We ran transition-state theory on HSE06-D3(BJ)//r²SCAN+rVV10 on the reaction N-H* + HfCl4 → N-HfCl3* + HCl at a full inhibitor layer of 2,2,6,6-tetramethyl-3,5-heptanedione (enol) (bound by Hthd + NH2* → C11H19O2* + NH3; 1.7 per nm²) on a-Si<sub>3</sub>N<sub>4</sub> with 4.3 NH<sub>2</sub>/nm² and 4.3 NH/nm² (cell footprint 1.16 nm², gas pressure set to 10 Pa) (remark: not checked against measurements; a higher saddle may lie on the way; its edge-sharing tetrahedra may be unusually reactive; one patch of a glass that a learned potential made; the slab has a lower form; with estimated vibrations) and found that its lg(r<sub>net</sub> / s⁻¹) per site, competing pathways excluded, T = 150 °C is -26.4, its lg(r<sub>net</sub> / s⁻¹) per site, competing pathways excluded, T = 250 °C is -21.7 and its lg(r<sub>net</sub> / s⁻¹) per site, competing pathways excluded, T = 350 °C is -18.5.
When the reaction O-[C4H12NSi]* + MoOF4 → O-MoOF3* + [C4H12NSi]F at a full inhibitor layer of bis(dimethylamino)dimethylsilane (bound by SiMe2(NMe2)2 + H* → SiC4H12N* + C2H7N; 1.8 per nm²) on amorphous Al2O3 with 7.2 OH per nm² (1.11 nm² cell, gas at 10 Pa) is calculated with transition-state theory on r²SCAN+rVV10 (remark: not checked against measurements; from a constrained structure, not a true saddle; one patch of a glass that a learned potential made; other bonds change too; the slab has a lower form; with estimated vibrations), the lg(r<sub>net</sub> / s⁻¹) per site, competing pathways excluded, T = 250 °C is -4.2, the lg(r<sub>net</sub> / s⁻¹) per site, competing pathways excluded, T = 400 °C is -3.1 and the lg(r<sub>net</sub> / s⁻¹) per site, competing pathways excluded, T = 550 °C is -2.6.
We ran transition-state theory on ωB97M-V//r²SCAN+rVV10 on the reaction O-H* + Ru(EtCp)2 → O-Ru(EtCp)* + EtCpH (Ru(EtCp)2 = bis(ethylcyclopentadienyl)ruthenium) at a full inhibitor layer of (3-aminopropyl)triethoxysilane (bound by APTES + H* → SiC7H18NO2* + C2H6O; 1.4 per nm²) on amorphous SiO<sub>2</sub> with 4.1×10¹⁴ OH/cm² (cell footprint 1.45 nm², gas pressure set to 10 Pa) (remark: not checked against measurements; an unconfirmed saddle; one patch of a glass that a learned potential made; the separated products may be too high; the slab has a lower form; with estimated vibrations) and found that its lg(r<sub>net</sub> / s⁻¹) per site, competing pathways excluded, T = 150 °C is -27.5, its lg(r<sub>net</sub> / s⁻¹) per site, competing pathways excluded, T = 250 °C is -22.9 and its lg(r<sub>net</sub> / s⁻¹) per site, competing pathways excluded, T = 350 °C is -19.7.
When the reaction [C4H9S]* + MoO2Cl2 → Cl* + [C4H9S]MoO2Cl* at a full inhibitor layer of butanethiol (bound by BuSH → C4H9S* + ½ H2; 5.7 per nm²), less one molecule per cell, on bare Ru(0001) slab (cell footprint 1.57 nm², gas pressure set to 10 Pa) is calculated with transition-state theory on r²SCAN+rVV10 (remark: not checked against measurements; from a constrained structure, not a true saddle; the adsorbed precursor is ionized, so this holds only at about one per cell; the separated products may be too high; the top may be a constrained point on the way into the layer; with estimated vibrations), the lg(r<sub>net</sub> / s⁻¹) per site, competing pathways excluded, T = 250 °C is -0.5, the lg(r<sub>net</sub> / s⁻¹) per site, competing pathways excluded, T = 400 °C is -0.5 and the lg(r<sub>net</sub> / s⁻¹) per site, competing pathways excluded, T = 550 °C is -0.4.
When the reaction [C5H4N]* + HfI4 → I* + [C5H4N]HfI3* at a full inhibitor layer of pyridine (bound by pyridine → C5H4N* + ½ H2; 4.7 per nm²) on bare W(110) slab (cell footprint 1.48 nm², gas pressure set to 10 Pa) is calculated with transition-state theory on rev-vdW-DF2//r²SCAN+rVV10 (remark: not checked against measurements; from a constrained structure, not a true saddle; the product can fall back, so it assumes a further step that takes 1 s; with estimated vibrations), the lg(r<sub>net</sub> / s⁻¹) per site, competing pathways excluded, T = 150 °C is -29.9, the lg(r<sub>net</sub> / s⁻¹) per site, competing pathways excluded, T = 250 °C is -27.0 and the lg(r<sub>net</sub> / s⁻¹) per site, competing pathways excluded, T = 350 °C is -24.9.